Simulation summary

Measurements on Pd5AlI2 (I4/mmm) find a density of 8.405 g/cm³ (single crystal, X-ray density, X-ray diffraction). We ran GGA-PBE on Pd5AlI2 [No. 139] and found that its ρ_calc is 7.57 g/cc, its energy relative to the most stable decomposition products is 6 meV per atom, its cohesive energy is 3.50 eV/atom and its DOS at the Fermi level is 0.29 per eV per atom.